## BrHIY [R3m, No. 160], 2D sheet, 1 monolayer
HSEsol results
remark: doubtful
ionisation energy: 6.91 eV

## HgSnTe4Tl2 [I-42m, No. 121], (100)-oriented surface, slab thickness = 8.4 Å
mBEEF results
ionisation energy: 5.70 eV

## AuLaO3 [P21/m, No. 11], (100)-oriented surface, slab thickness = 11.4 Å
DFT-HSE06 results
ionisation energy: 5.19 eV

## AsSe3Tl3 [R3m, No. 160], (11-20)-oriented surface, slab thickness = 14.7 Å
DFT-PBEsol results
ionisation energy: 4.62 eV

## Cl4IRb5 [I4/mmm, No. 139], (100)-oriented surface, slab thickness = 9.6 Å
DFT-PBEsol results
ionisation energy: 4.76 eV

## FeGeOS [P212121, No. 19], (010)-oriented surface, slab thickness = 3.6 Å
HISS results
remark: doubtful: this k-mesh is coarse for a metal
ionisation energy: 5.10 eV

## Br3CsIn [Fm-3m, No. 225], (110)-oriented surface, slab thickness = 16.1 Å
DFT-PBEsol results
ionisation energy: 5.13 eV

## GeS2 [Fdd2, No. 43], (010)-oriented surface, slab thickness = 15.0 Å
DFT-PBEsol results
ionisation energy: 6.15 eV